Computed values

the gas-phase dissociative electron attachment e⁻ + BiH3 → BiH2⁻ + H; CCSD(T)//ωB97X-D3(BJ) (remark: not checked against measurements); thermochemical threshold at 0 K 1.17 eV
polar dissociation of an isolated Hf(SiH3)Cl3 molecule to HfCl3⁺ and SiH3⁻ by electron impact; ωB97M-V//ωB97X-D3(BJ) (remark: not checked against measurements); thermochemical threshold at 0 K 9.00 eV
dissociative attachment of a free electron to GeF2I2 (gas phase, products GeFI2⁻ and F); r²SCAN-D4//ωB97X-D3(BJ) (remark: not checked against measurements); thermochemical threshold at 0 K 1.19 eV
dissociative electron attachment to gas-phase AsOCl3 yielding O⁻ and AsCl3; CCSD(T)//ωB97X-D3(BJ) (remark: not checked against measurements); thermochemical threshold at 0 K 1.74 eV
dissociative attachment of a free electron to SbO2F (gas phase, products SbOF⁻ and O); PBE0-D3(BJ)//ωB97X-D3(BJ) (remark: not checked against measurements); thermochemical threshold at 0 K 0.27 eV
gas-phase dissociative electron attachment e⁻ + SiPhF3 → SiPhF2 + F⁻; B2GP-PLYP-D3(BJ)//ωB97X-D3(BJ) (remark: not checked against measurements); thermochemical threshold at 0 K 3.59 eV
dissociative (e,2e) reaction of gas-phase CH2FCHF2 leading to neutral CHF2CH2 and the F⁺ ion, parent molecule: 1,1,2-trifluoroethane; PBE0-D3(BJ)//ωB97X-D3(BJ); thermochemical threshold at 0 K 22.05 eV
gas-phase dissociative electron attachment e⁻ + Ti(MeCp)I3 → Ti(MeCp)I2⁻ + I; ωB97M-V//ωB97X-D3(BJ) (remark: not checked against measurements; far from the other functionals); thermochemical threshold at 0 K -0.12 eV
the gas-phase dissociative ionization e⁻ + SbH2(NMe2) → SbH(NMe2)⁺ + H + 2 e⁻; r²SCAN-D4//ωB97X-D3(BJ) (remark: not checked against measurements); thermochemical threshold at 0 K 9.31 eV
gas-phase ion-pair formation e⁻ + NbO(OMe)2 → NbO(OMe)⁺ + OCH3⁻ + e⁻; ωB97M-V//ωB97X-D3(BJ) (remark: not checked against measurements); thermochemical threshold at 0 K 10.35 eV
dissociative (e,2e) reaction of gas-phase SO2 leading to neutral SO and the O⁺ ion; r²SCAN-D4//ωB97X-D3(BJ) (remark: not checked against measurements); thermochemical threshold at 0 K 19.11 eV
B⁻ + O channel of DEA to gaseous BO; CCSD(T)//ωB97X-D3(BJ) (remark: not checked against measurements); thermochemical threshold at 0 K 7.94 eV
gas-phase electron-impact dissociative ionization e + SiFI2 → SiFI⁺ + I + 2e; B2GP-PLYP-D3(BJ)//ωB97X-D3(BJ) (remark: not checked against measurements); thermochemical threshold at 0 K 10.79 eV
formation of the IrClBr2⁺/Br⁻ ion pair in electron collisions with free IrClBr3 molecules; PBE0-D3(BJ)//ωB97X-D3(BJ) (remark: not checked against measurements; a ground state's spin is unsure); thermochemical threshold at 0 K 7.76 eV
dissociative ionization of gaseous In(O2CH)3 by electron impact to give In(O2CH)2, rearranged O2CH⁺ and 2 outgoing electrons; B2GP-PLYP-D3(BJ)//ωB97X-D3(BJ) (remark: not checked against measurements); thermochemical threshold at 0 K 11.65 eV
gas-phase ion-pair formation e⁻ + MgCl(OMe) → MgCl⁻ + OCH3⁺ (rearranged) + e⁻; B2GP-PLYP-D3(BJ)//ωB97X-D3(BJ) (remark: not checked against measurements); thermochemical threshold at 0 K 9.72 eV
WCl5⁺ + CF3 + 2e⁻ channel in electron ionization of gas-phase W(CF3)Cl5; ωB97M-V//ωB97X-D3(BJ) (remark: not checked against measurements); thermochemical threshold at 0 K 9.63 eV
gas-phase dissociative ionization e⁻ + SnMe3(SiH3) → SnMe3⁺ + SiH3 + 2 e⁻; B2GP-PLYP-D3(BJ)//ωB97X-D3(BJ) (remark: not checked against measurements); thermochemical threshold at 0 K 9.17 eV
gas-phase dissociative electron attachment e⁻ + Sn(NMe2)2 → Sn(NMe2)⁻ + NMe2; r²SCAN-D4//ωB97X-D3(BJ) (remark: not checked against measurements); thermochemical threshold at 0 K 1.58 eV
non-resonant production of the Si⁺/H⁻ ion pair by electron impact on gaseous SiH; ωB97M-V//ωB97X-D3(BJ) (remark: not checked against measurements); thermochemical threshold at 0 K 10.23 eV
dissociative electron attachment to gas-phase CHFClBr yielding Br⁻ and CHFCl; r²SCAN-D4//ωB97X-D3(BJ) (remark: not checked against measurements); thermochemical threshold at 0 K -0.69 eV
gas-phase ion-pair formation e⁻ + In(OiPr)2 → In(OiPr)⁻ + OiPr⁺ (rearranged) + e⁻; B2GP-PLYP-D3(BJ)//ωB97X-D3(BJ) (remark: not checked against measurements); thermochemical threshold at 0 K 6.69 eV
dissociative attachment of a free electron to Si2H4 (gas phase, products Si2H3⁻ and H), parent molecule: disilene; r²SCAN-D4//ωB97X-D3(BJ) (remark: not checked against measurements); thermochemical threshold at 0 K 1.15 eV
gas-phase dissociative ionization e⁻ + WF6(SMe2) → WF5(SMe2) + F⁺ + 2 e⁻; B2GP-PLYP-D3(BJ)//ωB97X-D3(BJ) (remark: not checked against measurements); thermochemical threshold at 0 K 21.23 eV
gas-phase dissociative ionization e⁻ + Mn(MeCp)(CO)3 → Mn(CO)3⁺ + MeCp + 2 e⁻; B2GP-PLYP-D3(BJ)//ωB97X-D3(BJ) (remark: this method's mean absolute error is over its lab check's limit; the double hybrid and the other functionals disagree); thermochemical threshold at 0 K 12.90 eV
gas-phase ion-pair formation e⁻ + InMe2(OSiH3) → InMe2⁺ + SiH3O⁻ + e⁻; CCSD(T)//ωB97X-D3(BJ) (remark: not checked against measurements); thermochemical threshold at 0 K 7.01 eV
gas-phase dissociative ionization e⁻ + InH(NMe2)2 → In(NMe2)2 + H⁺ + 2 e⁻; PBE0-D3(BJ)//ωB97X-D3(BJ) (remark: not checked against measurements); thermochemical threshold at 0 K 16.43 eV
gas-phase ion-pair formation e⁻ + tBuNHNH2 → CH3C(CH2)(CH3)NHNH2⁺ (rearranged) + H⁻ + e⁻, parent molecule: tert-butylhydrazine; B2GP-PLYP-D3(BJ)//ωB97X-D3(BJ) (remark: not checked against measurements); thermochemical threshold at 0 K 8.38 eV
the gas-phase ion-pair formation e⁻ + GaMe(NMe3) → Ga(NMe3)⁺ + CH3⁻ + e⁻; CCSD(T)//ωB97X-D3(BJ) (remark: not checked against measurements); thermochemical threshold at 0 K 7.30 eV
the gas-phase ion-pair formation e⁻ + COF2 → CF2⁺ + O⁻ + e⁻; B2GP-PLYP-D3(BJ)//ωB97X-D3(BJ) (remark: not checked against measurements); thermochemical threshold at 0 K 16.64 eV
gas-phase dissociative ionization e⁻ + GeMe3(NCO) → GeMe2(NCO) + CH3⁺ + 2 e⁻; B2GP-PLYP-D3(BJ)//ωB97X-D3(BJ) (remark: not checked against measurements); thermochemical threshold at 0 K 13.16 eV
gas-phase dissociative ionization e⁻ + AlCl2(OEt) → AlCl(OEt) + Cl⁺ + 2 e⁻; ωB97M-V//ωB97X-D3(BJ) (remark: not checked against measurements); thermochemical threshold at 0 K 18.11 eV